{"compound": "hydrogenated a-SiC containing 42 atom % H (Si40C44H60 supercell)", "system": "reaction Si-CH3 + HBr → Si-Br + CH4 of one molecule with one Si-CH3 bond, at one 1.87 Å bond picked for a low transition state, with the attacked Si bonded to 1 H and 3 C, and the leaving C to 3 H and 1 Si at angles of 107°, 112° and 114° to the bond, in the product", "method": "r2SCAN+rVV10", "remark": "the glass is a bond-switching model", "interatomic distance from the attacked Si center to the Br of the reacting molecule [Å]": 2.26}